[GGA-PBE] TaMoN(100) surface (space group P4/nmm), thickness t = 6.2 Å: surface energy γ = 3.0 J/m²
[GGA-PBE] TlBiTe2(11-20) surface (space group R-3m), thickness t = 4.5 Å (remark: doubtful: it includes the strain energy of another functional's geometry): surface energy γ = 0.2 J/m²
[PET-OMat-S (machine-learned potential)] Nb2RuPt(110) surface (space group P4/mmm), thickness t = 6.0 Å: surface energy γ = 2.2 J/m²
[LDA (VWN)] cubic SnTe(001) surface, thickness t = 18.9 Å (remark: doubtful: it includes the strain energy of another functional's geometry): surface energy γ = 0.3 J/m²
[MACE-MPA-0 (machine-learned potential)] CoNi2Si6(100) surface (space group Immm), thickness t = 7.6 Å: surface energy γ = 1.3 J/m²
[WC] α-PbO2-type GeO2(010) surface (space group Pbcn), thickness t = 13.5 Å (remark: doubtful: it includes the strain energy of another functional's geometry): surface energy γ = 1.6 J/m²
[PET-MAD-S 1.6 (machine-learned potential)] ordered Mg0.4Zn0.6Te(100) surface (space group Imm2), thickness t = 4.4 Å: surface energy γ = 0.3 J/m²
[MACE-MPA-0 (machine-learned potential)] AgPbSn(110) surface (space group Fmmm), thickness t = 7.4 Å: surface energy γ = 0.4 J/m²
[MACE-MPA-0 (machine-learned potential)] In3As2Sb(11-20) surface (space group P3m1), thickness t = 4.4 Å: surface energy γ = 0.4 J/m²
[SevenNet-l3i5 (machine-learned potential)] Ti2NbCN2 (space group Immm), (001) surface, 4.6 Å film: surface energy γ = 2.2 J/m²
[GGA-PBE] TaWMo(010) surface (space group Fmm2), thickness t = 9.2 Å: surface energy γ = 2.8 J/m²
[GGA-PBEsol] FeTeS(100) surface (space group Pmn2_1), thickness t = 9.0 Å (remark: doubtful): surface energy γ = 1.2 J/m²
[GGA-PBE] PtNiAlAs (space group Pmn21), (100) surface, 7.4 Å film: surface energy γ = 1.2 J/m²
[GGA-PBE] CaF2-type CoSi2(111) surface, thickness t = 12.3 Å (remark: doubtful: it includes the strain energy of another functional's geometry): surface energy γ = 1.5 J/m²
[LDA] CuPt-ordered In0.5Ga0.5Sb(11-20) surface, thickness t = 4.4 Å: surface energy γ = 0.5 J/m²
[GGA-PBEsol] ordered Ga0.5Al0.5As(110) surface (space group Pmn2_1), thickness t = 7.2 Å: surface energy γ = 1.1 J/m²
[r²SCAN] KBiS2 (space group R-3m), (11-20) surface, 10.2 Å film: surface energy γ = 0.5 J/m²
[PW91] ordered Mg0.5Zn0.5O(11-20) surface (space group P3m1), thickness t = 8.2 Å: surface energy γ = 1.3 J/m²
[RPBE+D3] SrPbF4(11-20) surface (space group R-3m), thickness t = 8.3 Å (remark: doubtful: it includes the strain energy of another functional's geometry): surface energy γ = 0.4 J/m²
[r²SCAN] D022 NbPd3 (space group I4/mmm), (100) surface, 7.9 Å film (remark: doubtful: it includes the strain energy of another functional's geometry): surface energy γ = 2.2 J/m²
[r²SCAN] InI(010) surface (space group Cmcm), thickness t = 12.4 Å: surface energy γ = 0.1 J/m²
[r²SCAN] ε-Cu3Sn(100) surface (space group Pmmn), thickness t = 8.5 Å (remark: doubtful: it includes the strain energy of another functional's geometry): surface energy γ = 1.0 J/m²
[GGA-PBE] PbSnO2(11-20) surface (space group R3m), thickness t = 3.8 Å: surface energy γ = -0.1 J/m²
[LDA] CGeSi4(100) surface (space group Imm2), thickness t = 7.2 Å (remark: doubtful: it includes the strain energy of another functional's geometry): surface energy γ = 1.2 J/m²